First-principles data

Hartree-Fock gives ScCaRaSbO6 in F-43m (remark: doubtful: it includes the strain energy of another functional's geometry) an energy of mixing ΔE_mix (reference states: Ra2ScSbO6 and Ca2ScSbO6, both in space group Fm-3m) of 29.74 meV per atom.